Calculated properties

With DD-PBE0 on HSE06 geometries, we obtain for the (Al_B + Be_B) complex in h-boron nitride (at the measured lattice, charge 0, spin 1/2, about C1 symmetry, nucleus: Be with 3 N at 1.54 to 1.59 Å, part of the defect, 1.59 Å from the atom with the most spin) a ⁹Be Fermi contact parameter of 5.08 MHz, a dipolar hyperfine coupling constant T of ⁹Be (A∥ = a_iso + 2T) of -1.72 MHz, a ⁹Be quadrupole coupling constant of 2.32 MHz and a Voronoi spin population of the atom of 0.006 electrons.
With r2SCAN on r2SCAN+rVV10 geometries, we obtain for a surface O atom (bonded to Si, and to Y of the adsorbate; accepting an H bond from O; 0.3 Å below the adsorbate-free surface's top heavy atom) beside the adsorbed product of the step O-H* + Y(MeCp)3 → O-Y(MeCp)2* + MeCpH on α-cristobalite SiO2(101) slab with single (Q3) silanols at a coverage of 4.9 nm⁻² (coverage 0.61 × 10¹⁴ cm⁻²) (remark: the product may have lower forms) an initial-state Bader charge of O (no core hole) of -1.55 e and a Bader charge on O in the core-hole state, including the charge of the hole of -0.87 e.
Calculations on the etch step (*N)2SiF2 + ClF3(g) → (*N)SiF3 + *N(ClF2) (ClF3 breaking the Si-N back bond; once the site has reacted with 1 HF) on non-crystalline Si3N4 with areal densities of 4.3 fluorine atoms/nm² and 4.3 NH groups/nm² (reacting Si: initial d(Si-F) = 1.58, 1.58 Å, d(Si-N) = 1.72, 1.74 Å, 1.72 Å bond broken, 1.16 nm² supercell) with r2SCAN+rVV10 (remark: its edge-sharing tetrahedra may be unusually reactive; one patch of a glass that a learned potential made; one site of one small amorphous model; the surface is metastable, as it has a lower form) yield a r(Si–F) (newly formed bond, product) of 1.56 Å and a r(N–Cl) (newly formed bond, product) of 1.64 Å.
With r2SCAN+rVV10, we obtain for a (111) superlattice of perovskite CaTiO3 and CaZrO3 (3 and 1 cation planes in turn, stress-free, space group P21/c) (remark: not checked against measurements) a ⟨Ca–X⟩ bond length of 2.453 Å, a smallest nearest-neighbor distance around Ca of 2.310 Å, an effective number of nearest neighbors around Ca of 7.2, a max. Ca displacement from ideal site of 0.29 Å, a ⟨Ti–X⟩ bond length of 1.962 Å and a smallest nearest-neighbor distance around Ti of 1.933 Å.
With HSE06 on r2SCAN geometries, we obtain for a Zn atom (bonded to 4 O; 3.97 Å from the defect) at interstitial H (charge +1; as a hydroxyl; nearest metals Zn at 2.5 Å, In at 2.6 Å, In at 2.6 Å, Zn at 2.7 Å and In at 2.8 Å) in amorphous In-Zn mixed oxide with a molar In-to-Zn ratio of 2:1 (remark: such values missed their lab check; a learned potential made the glass) a ⁶⁷Zn C_Q of 18.8 MHz.
Calculations on a Ga vacancy near the interface of Al2O3 on As-terminated In0.5Ga0.5As(001) (5.4 Å into the In0.5Ga0.5As from interface 2, the lower As-terminated (001) face of In0.5Ga0.5As against Al2O3, at a site bonded to 4 As) with HSE06 (remark: one site in one model; one charge is only metastable; the defect moves or rebonds away from this site; includes a wider rearrangement of the stack; this method missed its lab check) yield a Fermi level above the amorphous Al2O3 VBM at which charge states -1 and -3 have equal formation energy of 4.35 eV and a CTL (-1/-3) depth below the a-Al2O3 CBM of 1.09 eV.
Calculations on an interface-adjacent H interstitial in the Al2SiO5/GaN(0001) heterostructure (a-Al2SiO5 on N-face GaN(000-1), interface 2, 2.8 Å into the a-Al2SiO5, 1 O neighbours for q = +1, 1 Al for q = -1) with HSE06 (remark: one site in one model; shallow levels aren't counted; its depth differs with its charge) yield a q(EF = E_VBM), GaN of 1 e and a most stable defect charge when the Fermi energy is at the bottom of the GaN conduction band of -1 e.
Calculations on a Ga atom (bonded to 4 O; 2.90 Å from the defect) at interstitial H (charge -1; as a hydroxyl; nearest metals Ga at 2.4 Å, Ga at 2.4 Å, In at 2.8 Å, Ga at 2.9 Å and Ga at 3.0 Å) in amorphous In-Ga-Zn oxide (In:Ga:Zn = 1:2:1) with HSE06 on r2SCAN geometries (remark: such values missed their lab check; a learned potential made the glass; it may ionize in a larger cell; metals trap two of the electrons, and in HSE06 such forms are almost never as stable as charge +1; includes a lasting rearrangement of the glass) yield a NQCC C_Q for Ga-71 of 22.0 MHz.